formula; system; theory; remark; ⁷¹Ga quadrupolar coupling constant C_Q [MHz]; asymmetry parameter η of the electric field gradient tensor
InGaZnO₄ in the amorphous state; "Ga atom (bonded to 6 O; 3.92 Å from the defect) at an O vacancy (charge 0; the missing O was bonded to 3 In and 1 Ga; nearest metals In at 1.7 Å, In at 2.2 Å, Ga at 2.2 Å, In at 2.3 Å and Ga at 3.5 Å)"; r2SCAN; "such values missed their lab check; a learned potential made the glass; it may ionize in a larger cell"; 15.0; 0.73